A Ge–S defect pair (Ge_Al–S_N) in wurtzite AlN (P6₃mc) (charge -2, atom: Ge with 2 N at 2.01 to 2.46 Å, 1 S at 2.32 Å and 3 Al at 2.44 to 2.62 Å, part of the defect) was studied in HSE06 ΔSCF on r2SCAN geometries (remark: such values missed their lab check), where its Ge 2p binding energy minus that of germanium substituting for aluminum in charge state +1 equals -4.43 eV. Within r2SCAN ΔSCF, an Al–Ge defect pair (Al_La–Ge_La) in hexagonal La₂O₃ (P3̄m1) (charge -1, atom: Ge with 3 O at 1.94 to 1.98 Å, part of the defect) (remark: such values missed their lab check) is found to have a Ge 2p binding energy minus that of germanium substituting for lanthanum in charge state +1 of -1.47 eV, a Ge 2p initial-state CLS vs. Ge_La (q = +1) of -1.22 eV and a final-state contribution to the Ge 2p core-level shift relative to Ge on the La site in charge state +1 of -0.25 eV. A Ga–Li defect pair (Ga_Ge–Liᵢ) in Ge-I (at the measured lattice, charge 0, atom: Ge with 3 Ge at 2.44 to 2.48 Å, 1 Ga at 2.47 Å and 1 Li at 2.78 Å, 2.5 Å from the defect) was studied in PBEsol ΔSCF on r2SCAN geometries (remark: such values missed their lab check; one k-point can split like atoms by about 0.3 eV), where its Ge 2p core-level binding energy shift from the defect-free crystal equals -0.19 eV. Within PBEsol ΔSCF on r2SCAN geometries, a Ge–Ge defect pair (Ge_Zr–Ge_Zr) in monoclinic ZrO₂ (P2₁/c) (charge -2, atom: Ge with 6 O at 1.86 to 2.25 Å, part of the defect) (remark: such values missed their lab check) is found to have a Ge 2p binding energy minus that of germanium substituting for zirconium in charge state 0 of -0.42 eV. A Ge atom (bonded to 2 Si at 2.40 to 2.45 Å and 1 Ge at 2.48 Å; 0.0 Å from the defect's centre; 1.0 Å into the Si0.75Ge0.25 from the interface) at a Ge dangling bond (backed by two Si and one Ge) (charge -1; 1.0 Å into the Si0.75Ge0.25 from the interface) in a stack of SiO₂ film on a relaxed Si₀.₇₅Ge₀.₂₅(001) substrate was studied in PBEsol ΔSCF on HSE06 geometries (remark: atoms' shifts narrowly missed their lab check; one small model of the interface; the alloy is an ordered stand-in), where its Ge 2p core-level shift relative to the mean binding energy inside defect-free Si₀.₇₅Ge₀.₂₅ equals -1.30 eV, its initial-state contribution to the Ge 2p core-level shift relative to the mean line position inside defect-free Si₀.₇₅Ge₀.₂₅ equals -1.31 eV and its Ge 2p core-level shift due to final-state screening, measured from the interior average of the Si₀.₇₅Ge₀.₂₅ with the defect absent equals 0.01 eV.